| compound | symmetry | system | theory | remark | result |
|---|---|---|---|---|---|
| Mg2LiInS4 | I-42m | - | MACE-MPA-0 (machine-learned potential) | - | polycrystalline shear modulus in the Voigt-Reuss-Hill approximation 20.28 GPa; VRH Young's modulus 53.20 GPa; c11 61.16 GPa; c12 38.58 GPa; c13 40.01 GPa; c33 64.54 GPa |
| Ba₂HfPdO₆ | Fm3̄m, No. 225 | - | PET-OMAD-S (machine-learned potential) | without LO-TO splitting | maximum zone-center phonon frequency (no LO-TO splitting) 734 cm^-1 |
| CsRbNa₄Cu₂S₄ | Cmmm, No. 65 | - | DFT (r2SCAN) | - | volume 27 Å³/atom |
| L12 MnPt3 | Pm-3m | +1.6% biaxial strain in the (110) plane | PET-OMat-S (machine-learned potential) | - | lowest zone-centre optic mode frequency (negative when imaginary) 104.6 cm^-1 |
| In6NbSbTe4 | C2/m | - | hybrid DFT (HSE06) | - | density of states within about 0.4 eV of the Fermi energy 0.305 states/eV per atom |
| CsRbH₂ | R3m, No. 160 | - | MACE-MPA-0 (machine-learned potential) | - | lowest zone-centre optic mode frequency (negative when imaginary) 42.29 cm^-1 |
| LiZrRhSn | F4̄3m, No. 216 | - | PET-MAD-S 1.6 (machine-learned potential) | - | ΔH_f -0.7 eV/atom |
| HfPdNi2Ge2 | P4mm | +2% biaxial strain in the (001) plane | DFT (r2SCAN) | doubtful: two programs disagree under PBEsol | ρ_0λ along c 14.72 10⁻¹⁶ Ω m² |
| Ba2ScO3F | P4/nmm | -1.6% uniaxial strain along [001] | PET-OMat-S (machine-learned potential) | - | volume 17 Å³/atom |
| Cs₂CoS₂F | P3̄m1, No. 164 | +1.5% [0001] uniaxial strain | DFT (r2SCAN) | - | volume 22 Å³/atom |
| Cs₅AuO₂Se | P4/mmm, No. 123 | - | hybrid DFT (HSE06) | - | computed energy band gap 2.3 eV |
| TaNi₂Si₂ | I4/mmm, No. 139 | lattice fixed to that of HfNi₂Si₂ | hybrid DFT (HSE06) | - | lowest zone-centre optic mode frequency (negative when imaginary) 82.26 cm^-1 |